Computed values

Within DFT (r2SCAN), Hf3FeC [Cmcm] is found to have a net magnetic moment of 0.00 μB/atom.
Co2Rh2Pt [C2/m] was studied in DFT (r2SCAN), where its net magnetic moment equals 1.22 μB/atom.
Within DFT (r2SCAN), Ba3CaLa2Cu6O14 [Cmm2] is found to have a net magnetic moment of 0.00 μB/atom.
Cs2NaPa3S8 [R3m] was studied in r2SCAN+rVV10, where its net magnetic moment equals 0.14 μB/atom.
Within DFT (r2SCAN), Cu3Nb14S24 [P1] is found to have a net magnetic moment of 0.00 μB/atom.
AcFe2I8 [Cm] was studied in r2SCAN+U+rVV10, where its net magnetic moment equals 0.00 μB/atom.
Within DFT (r2SCAN), BaSr2LaIr [P4/mmm] is found to have a net magnetic moment of 0.00 μB/atom.
Within r2SCAN+U, Mg6NiCrO8 [P4/mmm] is found to have a net magnetic moment of 0.34 μB/atom.
Within DFT (r2SCAN), NbCo2Ir [P4/mmm] is found to have a net magnetic moment of 0.41 μB/atom.
Within DFT (r2SCAN), Hf4TiN4 [I4/m] is found to have a net magnetic moment of 0.04 μB/atom.
Within DFT (r2SCAN), FeNiRh6 [P4/mmm] is found to have a net magnetic moment of 0.87 μB/atom.
Within DFT (r2SCAN), Ba5Ca2Nb3O15 [I4/m] is found to have a net magnetic moment of 0.04 μB/atom.
Zr3Fe [Immm] was studied in DFT (r2SCAN), where its net magnetic moment equals 0.00 μB/atom.
Within DFT (r2SCAN), PdSb2O6 [P-31m] is found to have a net magnetic moment of 0.00 μB/atom.
Within DFT (r2SCAN), Mn2IrPt5 [Pbam] is found to have a net magnetic moment of 1.06 μB/atom.
Within DFT (r2SCAN), Li3Cd2RhO6 [C2/m] is found to have a net magnetic moment of 0.00 μB/atom.
Within r2SCAN+rVV10, Rb3Ac2UTe6 [C2/m] is found to have a net magnetic moment of 0.25 μB/atom.
Within r2SCAN+U, low-temperature clinopyroxene LiVSi2O6 is found to have a net magnetic moment of 0.00 μB/atom.
AgV4Te8 [R-3m] was studied in r2SCAN+rVV10, where its net magnetic moment equals 0.00 μB/atom.
RbCuCl3 [C2/c] was studied in r2SCAN+rVV10, where its net magnetic moment equals 0.00 μB/atom.
Within r2SCAN+rVV10, Ba4BiTe3 [Pm-3m] is found to have a net magnetic moment of 0.12 μB/atom.
Within DFT (r2SCAN), La2Fe3Si5 [Ibam] is found to have a net magnetic moment of 0.00 μB/atom.
Within DFT (r2SCAN), CsRbAuF6 [Cm] is found to have a net magnetic moment of 0.00 μB/atom.
NaCeCdCl6 [P-31c] was studied in r2SCAN+U, where its net magnetic moment equals 0.11 μB/atom.
Within DFT (r2SCAN), FePd4Cu4 [I4/mmm] is found to have a net magnetic moment of 0.47 μB/atom.
Li2FeTeO6 [P1] was studied in r2SCAN+U, where its net magnetic moment equals 0.00 μB/atom.
Hf6Co2Ir [Immm] was studied in DFT (r2SCAN), where its net magnetic moment equals 0.00 μB/atom.
Rb6GeF12 [R-3] was studied in DFT (r2SCAN), where its net magnetic moment equals 0.11 μB/atom.
Within DFT (r2SCAN), V2Pd9Zn [P4/mmm] is found to have a net magnetic moment of 0.00 μB/atom.
Ac2MnSnS6 [P21/c] was studied in DFT (r2SCAN), where its net magnetic moment equals 0.00 μB/atom.
Within DFT (r2SCAN), Ta6MoCr [I4/mmm] is found to have a net magnetic moment of 0.15 μB/atom.
Within DFT (r2SCAN), Gd4IrIn [F-43m] is found to have a net magnetic moment of 0.58 μB/atom.